Simulation summary

formula & system & functional & remark & ¹¹⁵In C_Q [MHz] \\
\hline
low-density a-InGaZnO₄ (ρ = 4.75 g/cm³) & In atom (bonded to 4 O; 2.13 Å from the defect) at an O vacancy holding one H (charge +1; as H on metal; the missing O was bonded to 2 In and 1 Ga; nearest metals Ga at 1.7 Å, In at 2.1 Å, Zn at 3.3 Å, In at 3.4 Å and In at 3.6 Å) & HSE06 on r²SCAN geometries & such values missed their lab check, which had only other elements; a learned potential made the glass; includes a lasting rearrangement of the glass; the sign means little, as η is near 1 & -405 \\